Formula & Case & Functional & Remark & Li 1s binding energy minus that of interstitial lithium in charge state +1 [eV] \\
\hline
Ge & substitutional indium atom adjacent to a lithium interstitial (In_{Ge}–Li_{i}), at the measured lattice, charge 0, atom: Li with 9 Ge at 2.57 to 2.87 Å and 1 In at 2.59 Å, part of the defect & HSE06 ΔSCF on r2SCAN geometries & such values missed their lab check, which had only other elements; one k-point can split like atoms by about 0.3 eV & -0.35 \\